orthorhombic TiNbW4N6 in Pmm2, C_N defect (site 1 of 4), substitution level 1/12
functional: PBEsol
substitution energy: 0.57 eV

tetragonal CaZrCu2 in P4/mmm, Ta_Zr defect, substitution level 1/8
functional: SevenNet-l3i5 (machine-learned potential)
substitution energy: 0.78 eV